Calculated properties

We ran detailed balance with unit sticking on rev-vdW-DF2 on Ti(CH3CH(CH3)O)4 adsorbed on Si-terminated C54-TiSi2(111) (remark: this method missed its lab check on binding energies) and found that its log10 of the desorption rate constant in s⁻¹ at 200 °C is 2.6, its log10 of the desorption rate constant in s⁻¹ at 300 °C is 5.8 and its log10 of the desorption rate constant in s⁻¹ at 400 °C is 8.1. When W-doped Σ7 (321)[1̄11] symmetric tilt grain boundary in bcc Mo (Mo substitutional site, 3.3 Å off the boundary plane, 1 solute/0.93 nm²) is calculated with r²SCAN (remark: this method missed its lab check), the segregation energy relative to a substitutional site in bulk Mo (negative = favorable segregation) is 0.03 eV. When one Ar atom in methylated silica glass (SiCOH) with three Si atoms for every two methyl groups (simulation cell Si₂₇C₁₈O₄₅H₅₄) (lowest-energy solute site in one amorphous cell, centred 3.14 Å from the nearest atom of the solute-free host, minimum solute–host separation r(Ar–H) = 3.19 Å) is calculated with PBE0-D3(BJ) on r2SCAN+rVV10 geometries (remark: not checked against measurements; the glass is a bond-switching model), the incorporation energy relative to the isolated gas species (negative if bound) is -0.20 eV. When CHCHO* → C₂H₂* + O* on Ru(101̄1) is calculated with r2SCAN+rVV10//rev-vdW-DF2 (remark: not checked against measurements), the reaction energy with each species adsorbed separately is -1.09 eV.